First-principles data

r2SCAN meta-GGA run on Sn_Ga defect near the interface between amorphous Al2O3 and the amorphous InGa3Zn2O8 beneath it, 0.7 Å deep in the a-InGa3Zn2O8 layer measured from interface 1, bonded to 4 O (remark: one site in one model; a metastable level in HSE06; the glass itself may hold the carrier; includes a wider rearrangement of the stack; not converged with the cell's size; the same calculation in HSE06 missed its lab check) finished: ε(0/-1) − E_VBM, a-InGa3Zn2O8 = 1.43 eV
HSE06 hybrid DFT run on extra O atom at an interstitial site near the amorphous HfO2/amorphous InGa3Zn2O8 interface, 0.7 Å from interface 1 in a-HfO2, bonded to 2 O for q = +2 and to 2 Hf + 2 Zn for q = -2 (remark: one site in one model; a metastable level; includes a wider rearrangement of the stack; not converged with the cell's size; this method missed its lab check) finished: ε(0/-1) − E_VBM, a-InGa3Zn2O8 = 2.39 eV, EC − Et (0/-1, a-InGa3Zn2O8) = 0.47 eV, ε(0/-1) − E_VBM, a-HfO2 = 1.83 eV, EC − Et (0/-1, a-HfO2) = 3.72 eV